Calculated properties

bare Mo(110), reaction Mo(NtBu)2(NMe2)2 → Mo(NtBu)2(NMe2)* + NMe2* (Mo(NtBu)2(NMe2)2 = bis(tert-butylimido)bis(dimethylamido)molybdenum), 1.54 nm² cell, gas at 10 Pa | transition-state theory on rev-vdW-DF2//r2SCAN+rVV10 (remark: this method missed its lab check on sticking probabilities; with estimated vibrations) | common logarithm of the forward reaction rate coefficient (per second, from the adsorbed state) at 250 °C 7.0
β-MoSi2, F_Si | DFT-HSE06 (remark: this charge state isn't settled) | shortest F–Si separation, defect charge -3 1.87 Å | magnitude of the F displacement from its lattice site for defect charge -3 0.84 Å | shortest F–Si separation, defect charge -5 1.85 Å | magnitude of the F displacement from its lattice site for defect charge -5 0.61 Å
reaction Ir(CH2CHCHCH2)Cp(g) + 47/2 N2O(g) → Ir(s) + 9 CO2(g) + 47/2 N2(g) + 11/2 H2O(g) | RPBE//rev-vdW-DF2 (remark: this method missed its lab check, putting depositions too far uphill) | ΔE_elec of reaction -58.80 eV | free energy of reaction, ΔGr, at 200 °C and a partial pressure of 1 bar for each gas -69.46 eV | free energy of reaction, ΔGr, at 300 °C and a partial pressure of 1 bar for each gas -71.48 eV | free energy of reaction, ΔGr, at 400 °C and a partial pressure of 1 bar for each gas -73.54 eV
amorphous mixed oxide of indium, gallium and zinc in the atomic proportions 4:2:3, O atom (bonded to 1 In, 1 Ga and 1 Zn; 2.73 Å from the defect) at an O vacancy holding two H (charge +2; as one H on metal and a hydroxyl; the missing O was bonded to 2 In and 2 Ga; nearest metals Ga at 1.8 Å, Ga at 2.2 Å, In at 2.4 Å, In at 2.5 Å and Zn at 3.5 Å) | LAK on r2SCAN geometries (remark: such values missed their lab check; a learned potential made the glass) | ¹⁷O quadrupole coupling constant (C_Q) 5.03 MHz
a-HfO2 (6.7 OH/nm²), reaction O-H* + HfCp2Cl2 → O-Hf(C5H5)2Cl* + HCl (HfCp2Cl2 = dichlorobis(cyclopentadienyl)hafnium) at a full inhibitor layer of butanethiol (bound by BuSH + OH* → C4H9S* + H2O; 3.3 per nm²), less one molecule per cell,, 1.19 nm² cell | optB88-vdW//r2SCAN+rVV10 (remark: not checked against measurements; from a constrained structure, not a true saddle; one patch of a glass that a learned potential made) | apparent activation energy relative to the separated reactants -0.91 eV | Ea from the adsorbed state 0.16 eV | increase in TS energy caused by the inhibitor, relative to the uninhibited surface, each at its best site -0.23 eV
the reaction WO2Cl2* + B* → WO2Cl* + BCl* on W(110) | optB88-vdW//rev-vdW-DF2 (remark: this method puts whole depositions too far uphill; a pose with a barely broken bond is lower) | ΔE_rxn (species adsorbed separately) -0.10 eV
InMe2(OiPr) adsorbed on α-cristobalite SiO2(101) with 4.9 single silanols per nm², coverage 0.61 per nm², intact | RPBE-D3//r2SCAN+rVV10 (remark: the same calculation in r2SCAN+rVV10 missed its lab check; counts from the monomer, though the vapour can be largely dimers; at best metastable, as a reacted form is lower in r2SCAN+rVV10) | energy of adsorption, negative when adsorption is favorable -1.35 eV
HfZrO4 in Pc, F on O's site next to interstitial H, polar orthorhombic phase, Hf and Zr in alternate (001) planes, charge 0, at a 3-fold site of O, C1 symmetry, local vibrational mode: the 3rd highest of 3 | RPBE at r2SCAN's lattice | harmonic mode frequency ω (96-site supercell, Brillouin zone sampled at one point) 1025 cm⁻¹
zinc-blende CdS in F-43m, As on Cd's site | DFT-r2SCAN | net atomic charge of As from Bader analysis, defect charge state +3 1.20 e | net atomic charge of As from Bader analysis, defect charge state +2 0.98 e | net atomic charge of As from Bader analysis, defect charge state +1 0.92 e
*CH3C(C)C(CH3)O → *CH3C(C)C(CH2)O + *H over Ru(0001) | r2SCAN+rVV10//rev-vdW-DF2 (remark: not checked against measurements) | ΔE_rxn (species adsorbed separately) -0.34 eV
non-crystalline In-Ga oxide of metal composition In:Ga = 2:1, O atom (bonded to 3 In; 2.70 Å from the defect) at an O vacancy holding one H (charge +1; as H on metal; the missing O was bonded to 2 In and 1 Ga; nearest metals In at 2.0 Å, In at 2.1 Å, Ga at 2.8 Å, In at 3.1 Å and Ga at 3.2 Å) | DFT-r2SCAN (remark: such values missed their lab check; a learned potential made the glass; includes a lasting rearrangement of the glass) | ¹⁷O quadrupole coupling constant (C_Q) 5.18 MHz | electric-field-gradient (EFG) asymmetry η 0.21
bare Cu(111) surface, reaction [C2H5S]* + Hf(NMe2)4 → NMe2* + [C2H5S]Hf(NMe2)3 (Hf(NMe2)4 = tetrakis(dimethylamido)hafnium) at a full inhibitor layer of ethanethiol (bound by EtSH → C2H5S* + ½ H2; 6.1 per nm²), less one molecule per cell,, 1.48 nm² cell | rev-vdW-DF2//r2SCAN+rVV10 (remark: not checked against measurements; from a constrained structure, not a true saddle) | apparent activation energy relative to the separated reactants 1.52 eV | Ea from the adsorbed state 2.15 eV